Calculated properties

1. rhombohedral rubidium lead fluoride (space group R3c): DFT (LDA) net magnetic moment 0.00 μB per atom